Computed values

alpha-Al₂O₃ (space group #167), Ir replacing Al, charge +3, spin 3/2, about C3 symmetry, nucleus: O with 3 Al at 1.92 to 2.15 Å and 1 Ir at 1.94 Å, 1.94 Å from the atom with the most spin, mean of 3 alike
functional: PBEsol on HSE06 geometries
¹⁷O isotropic hyperfine coupling constant: -1.28 MHz
anisotropic ¹⁷O hyperfine coupling constant b (A∥ = a + 2b): -3.75 MHz
¹⁷O quadrupole coupling constant: -4.00 MHz
N↑ − N↓ in the atom's Voronoi cell: 0.113 electrons